First-principles data

Formula	Space group	Case	Method	Remark	Energy relative to the P3m1 structure [meV/atom]
6H-SiC	P63mc	started as P63mc (form 2)	DFT-PBEsol	doubtful: it includes the strain energy of another functional's geometry	-541.1